r2SCAN on HSE06 geometries predicts that N on O's site next to Sr on La's site in hexagonal La2O3 (space group P-3m1) (charge +3, spin 1/2, on the O site with 4 La at a mean 2.39 Å, about C1 symmetry, nucleus: Sr with 7 O at 2.42 to 2.86 Å and 1 N at 2.66 Å, part of the defect, 2.66 Å from the atom with the most spin) (remark: the sign means little, as η is near 1) has a ⁸⁷Sr QCC (eQV_zz/h) of 25.3 MHz.